| formula | space group | system | method | remark | result |
|---|---|---|---|---|---|
| lacunar spinel AlMo4S8 | #216 | W substituting for Mo, 1 of 8 replaced | HLE17 | - | mean density of states in a window of roughly ±0.4 eV centred on EF 0.437 states/eV per atom; spin polarisation of the electronic states near the Fermi level -30.59 %; total spin magnetic moment of the cell 1.992 Bohr magnetons; largest single-site spin moment (m_max) 0.322 Bohr magnetons |
| Pt3Fe3V2 | #47 | neutral Fe vacancy (site 3 of 3), 32-atom simulation cell | r²SCAN | doubtful | average outward displacement of the defect's nearest neighbors -0.028 Å; largest host-atom relaxation distance 0.105 Å |
| Zn2Pt3V(101) surface | #123 | d_slab = 10.7 Å | MACE-MPA-0 (machine-learned potential) | doubtful: the cell, or its vacuum, may be too small for this result | surface formation energy 1.67 J/m^2 |
| V2Nb4CN5 | #156 | neutral O interstitial defect, 48-atom simulation cell | SOGGA | - | mean density of states in a window of roughly ±0.4 eV centred on EF 0.354 states/eV per atom |